Simulation summary

Crystal	Space group	System	Method	Remark	Result
Hf1 O8 Ti2 Zr1	P2	-	PBE	-	energy of mixing from ZrTi3O8 and ZrHf3O8 in the C222 structure 7.759 meV/atom
O6 Sn1 Sr2 Ti1	I4/m	-	PBEsol	-	formation energy -2.81 eV/atom
Ag2 Cs1 K1 Te4 Ti1	Pma2	-	PET-OMat-S+D3(BJ) (machine-learned potential)	-	bulk modulus 23 GPa
Rh2O3(II)-type In₂O₃	-	(010) face, film 11.0 angstroms in thickness	PBEsol	-	surface energy 1.43 J/m2
F8 I3 Sb1	P-1	-	SevenNet-0+D3(BJ) (machine-learned potential)	-	bulk modulus 8 GPa
S4 V1 W1	P-6m2	Ta-for-W substitution, site fraction 1/4	vdW-DF-C09	doubtful: it includes the strain energy of another functional's geometry	substitution energy -0.60 eV
Ir1 Li2 O6 Re1	R3	Ta-for-Re substitution, site fraction 1/4	PBEsol	doubtful	substitution energy -3.51 eV
Ge1 Mo1 Si1	I4mm	-	PBE	-	volume 14.5 Å³/atom